At the DD-PBE0 level, O-site vacancy in a low-density amorphous InGaZnO4 model (5.53 g/cm³) (mean over samples, Fermi level at the conduction band minimum, against ½O2) (remark: a learned potential made the glass; not checked against measurements) shows a formation energy at the most stable site in charge state +2 of 3.45 eV and a formation energy at the most stable site in charge state 0 of 2.54 eV.